compound & space group & experiment & functional & bulk modulus B [GPa] \\
\hline
MgCd2ZnHg2O6 & Cm & - & SevenNet-l3i5 (machine-learned potential) & 95 \\
Se & C2 & Se (hexagonal, P3121): bulk modulus = 9.1 GPa (298 K) & PBE+D3(BJ) & 27 \\